Computed values

Compound	Space group	System	Functional	Remark	Result
GeSnO3	Amm2	-	GGA-PBE	-	lattice parameter along the a axis 4.015 Å; unit-cell parameter b 5.831 Å; lattice parameter c 5.936 Å; ρ_calc 5.720 g/cm^3; mean nearest-neighbour distance 1.985 Å
Al2NP	P3m1, no. 156	under biaxial strain of +1% in the (0001) plane, other dimensions fixed	LDA	without LO-TO splitting	highest Γ-point phonon frequency 642 1/cm